First-principles data

According to DFT (LDA), a (001)-oriented monoclinic O2Zr surface (thickness t = 10.3 Å) has a γ_surf of 1.8 J m-2. As measured, O2Zr (monoclinic, P21/c) has a mean surface energy of 2.9 J/m² (surface enthalpy, hydrated surface, averaged over facets, calorimetry on nanoparticles). According to DFT (PBEsol), a (10-10)-oriented rhombohedral C2TaZr surface (R-3m) (thickness t = 4.6 Å) has a γ_surf of 4.1 J m-2. According to DFT (PBE), a (010)-oriented FeB-type HfSi surface (thickness t = 7.6 Å) has a γ_surf of 1.8 J m-2. At the DFT (r2SCAN) level, a (110)-oriented monoclinic InTe surface (C2/m) (thickness t = 16.6 Å) (remark: doubtful: it includes the strain energy of another functional's geometry) shows a γ_surf of 0.2 J m-2. According to DFT (PBEsol), a (11-20)-oriented rhombohedral Cl3Cs2I3Pt surface (R3m) (thickness t = 16.1 Å) (remark: doubtful: it includes the strain energy of another functional's geometry) has a γ_surf of 0.1 J m-2. At the DFT (LDA) level, a (10-10)-oriented trigonal C6PbSi5 surface (P31m) (thickness t = 4.8 Å) (remark: doubtful: it includes the strain energy of another functional's geometry) shows a γ_surf of 2.8 J m-2. According to DFT (r2SCAN), a (010)-oriented monoclinic GeSiZr2 surface (P2_1/m) (thickness t = 7.7 Å) (remark: doubtful: it includes the strain energy of another functional's geometry) has a γ_surf of 1.7 J m-2. At the DFT (PBE) level, a (010)-oriented orthorhombic O4SnTi surface (Cmmm) (thickness t = 10.1 Å) shows a γ_surf of 0.7 J m-2. According to DFT (PBEsol), the (001) surface of Ni (Fm-3m) (5.2 Å film) has a γ_surf of 2.6 J m-2. Measurements on Ni (Fm-3m) find a mean surface energy of 1.82 J/m². According to EAM (force field), a (111)-oriented face-centered cubic Au surface (thickness t = 7.2 Å) has a γ_surf of 1.2 J m-2. In the lab, Au (fcc, Fm-3m) shows a mean surface energy of 1.4 J/m² (solid surface tension). According to DFT (PBEsol), a (110)-oriented tetragonal NbP surface (I4_1md) (thickness t = 5.9 Å) (remark: doubtful: it includes the strain energy of another functional's geometry) has a γ_surf of 2.5 J m-2. According to MACE-MPA-0 (machine-learned potential), a (10-10)-oriented hexagonal C2SiTi surface (P6_3mc) (thickness t = 14.0 Å) has a γ_surf of 1.9 J m-2.